First-principles data

Task: estimate the DFT (PBE) result for Pb2ZrHfO6 (P4/mmm) (remark: doubtful).
Answer: mean electron effective mass 0.26 electron masses

Task: estimate the r2SCAN+rVV10 result for LuPO4 (I41/amd) (on the lattice of LuVO4).
Answer: mean electron effective mass 0.45 electron masses